First-principles data

crystal, space group, system, theory, remark, work function φ [eV]
Bi5Au3Sb(10-10) surface, P31m, 17.6 Å slab, r2SCAN, -, 4.12
Ga6Ir4Y, -, "(001) surface slab, with a thickness of about 9 Å, orientation given in the ordered crystal's own axes", mBEEF, -, 4.81
NiMn2Cr(110) surface, P4/mmm, 8.2 Å slab, PBEsol, doubtful, 4.94
Ti2Mo6Al, C2/m, "(001) surface, 9.6 Å film", r2SCAN, -, 3.59
SrCuGaN, P4/nmm, "(100) surface, 15.0 Å film", r2SCAN, -, 2.74
Mg5Y, -, "(101) film, about 13 Å thick ({301} on the underlying tetragonal axes), with Ag for the outermost Mg", HSE06, -, 3.72
Ru2MnAs(110) surface, Fm-3m, 8.4 Å slab, PBEsol, -, 4.67
Pt2TaS2Se4, Cm, "nanosheet, 2L", rVV10, doubtful, 5.08
GaAuZr(110) surface, F-43m, 17.6 Å slab, r2SCAN, -, 3.97
Ir2Mg2Si(100) surface, P4/mbm, 6.1 Å slab, HSE06, -, 3.92
Zr3NbGa2C2, P3m1, "(11-20) surface, 6.5 Å film", r2SCAN, -, 3.00
PdTeI(001) surface, P42/mmc, 8.4 Å slab, r2SCAN, -, 4.74